compound; symmetry; case; functional; remark; result
Cs2SnS3; C2/m; (11-1) surface; HSE06, as a correction to r2SCAN+rVV10; edges about 0.6 eV deeper on a face of like energy; "ionization energy I from DFT-HSE06 5.28 eV; EA (HSE06, most stable surface) 1.77 eV"
TbLiS2; R-3m, rhombohedral; (0001)-oriented surface; HSE06, as a correction to r2SCAN+rVV10; 4f levels left out; "ionization energy I from DFT-HSE06 5.14 eV; depth of the HSE06 conduction band minimum below the vacuum level 2.45 eV"
CdBaAsF; P4/nmm, tetragonal; (102)-oriented surface; HSE06, as a correction to r2SCAN+rVV10; -; "ionization energy I from DFT-HSE06 3.80 eV; EA (HSE06, most stable surface) 2.15 eV"
GaAlN2; P3m1; (10-10) surface; HSE06, as a correction to r2SCAN+rVV10; -; "ionization energy I from DFT-HSE06 6.48 eV; EA (HSE06, most stable surface) 2.23 eV"
half-Heusler FeNbSb; -; (110)-oriented surface; HSE06, as a correction to r2SCAN+rVV10; -; "ionization energy I from DFT-HSE06 4.38 eV; depth of the HSE06 conduction band minimum below the vacuum level 3.12 eV"
Sn5BF13; P21/c, monoclinic; (001)-oriented surface; HSE06, as a correction to r2SCAN+rVV10; -; "ionization energy I from DFT-HSE06 7.07 eV; depth of the HSE06 conduction band minimum below the vacuum level 2.14 eV"
AlCuTeS; Cc, monoclinic; (110)-oriented surface; HSE06, as a correction to r2SCAN+rVV10; from the mean of two faces 0.4 eV apart; "ionization energy I from DFT-HSE06 5.71 eV; depth of the HSE06 conduction band minimum below the vacuum level 3.23 eV"
MnZnSi2O6; C2/c, monoclinic; (110)-oriented surface; HSE06, as a correction to r2SCAN+rVV10; about 0.6 eV less on a face of like energy; "ionization energy I from DFT-HSE06 7.04 eV; EA (HSE06, most stable surface) 3.07 eV"
ilmenite-type MnMgO3; -; (01-12)-oriented surface; HSE06, as a correction to r2SCAN+U+rVV10; -; "ionization energy I from DFT-HSE06 7.40 eV; depth of the HSE06 conduction band minimum below the vacuum level 3.49 eV"
Pd3Na2O4; Immm, orthorhombic; (001)-oriented surface; HSE06, as a correction to r2SCAN+rVV10; -; "ionization energy I from DFT-HSE06 2.24 eV; depth of the HSE06 conduction band minimum below the vacuum level 0.24 eV"
Sn3IrS; C2/c, monoclinic; (111)-oriented surface; HSE06, as a correction to r2SCAN+rVV10; -; "ionization energy I from DFT-HSE06 4.43 eV; depth of the HSE06 conduction band minimum below the vacuum level 4.00 eV"
ordered ZnSiAs1.5P0.5; C2, monoclinic; (11-1)-oriented surface; HSE06, as a correction to r2SCAN+rVV10; -; "ionization energy I from DFT-HSE06 5.49 eV; EA (HSE06, most stable surface) 3.77 eV"
Ba3OsN3; P63/m; (0001) surface; HSE06, as a correction to r2SCAN+rVV10; -; "ionization energy I from DFT-HSE06 2.57 eV; depth of the HSE06 conduction band minimum below the vacuum level 2.08 eV"
Al2Sr3O6; I4/mmm, tetragonal; (001)-oriented surface; HSE06, as a correction to r2SCAN+rVV10; -; "ionization energy I from DFT-HSE06 4.42 eV; EA (HSE06, most stable surface) 0.74 eV"
Ba3SrNb2O9; P63/m; (0001) surface; HSE06, as a correction to r2SCAN; -; "ionization energy I from DFT-HSE06 4.28 eV; depth of the HSE06 conduction band minimum below the vacuum level -1.03 eV"
SnPb4TeS4; R3m, rhombohedral; (0001)-oriented surface; HSE06, as a correction to r2SCAN+rVV10; about 0.3 eV less on a face of like energy; "ionization energy I from DFT-HSE06 4.37 eV; depth of the HSE06 conduction band minimum below the vacuum level 3.87 eV"
Ga4CdP4S; Cm, monoclinic; (510)-oriented surface; HSE06, as a correction to r2SCAN+rVV10; -; "ionization energy I from DFT-HSE06 5.88 eV; EA (HSE06, most stable surface) 3.37 eV"
orthorhombic CrLaO3; -; (121)-oriented surface; HSE06, as a correction to r2SCAN+rVV10; -; "ionization energy I from DFT-HSE06 6.33 eV; EA (HSE06, most stable surface) 1.91 eV"
CrBiO3; Pnma, orthorhombic; (100)-oriented surface; HSE06, as a correction to r2SCAN+U+rVV10; about 0.8 eV less on a face of like energy; "ionization energy I from DFT-HSE06 5.81 eV; depth of the HSE06 conduction band minimum below the vacuum level 2.49 eV"
ordered Sc0.25Al0.75N; Amm2, orthorhombic; (100)-oriented surface; HSE06, as a correction to r2SCAN+rVV10; -; "ionization energy I from DFT-HSE06 5.79 eV; depth of the HSE06 conduction band minimum below the vacuum level 1.67 eV"
NiCaSi2O6 clinopyroxene; -; (010)-oriented surface; HSE06, as a correction to r2SCAN+U+rVV10; about 0.9 eV more on a face of like energy; "ionization energy I from DFT-HSE06 7.81 eV; EA (HSE06, most stable surface) 1.79 eV"
Nb2MgO6; Pbcn, orthorhombic; (010)-oriented surface; HSE06, as a correction to r2SCAN+rVV10; about 0.7 eV less on a face of like energy; "ionization energy I from DFT-HSE06 8.54 eV; depth of the HSE06 conduction band minimum below the vacuum level 3.34 eV"
Mn2CoNi2Li5O10; P1, triclinic; (2-21)-oriented surface; HSE06, as a correction to r2SCAN+U+rVV10; -; "ionization energy I from DFT-HSE06 5.94 eV; EA (HSE06, most stable surface) 3.06 eV"
ZnCu2SiTeSe3; Cm, monoclinic; (221)-oriented surface; HSE06, as a correction to r2SCAN+rVV10; a learned potential puts a cut that couldn't be used 0.08 J/m² lower; "ionization energy I from DFT-HSE06 5.51 eV; depth of the HSE06 conduction band minimum below the vacuum level 4.13 eV"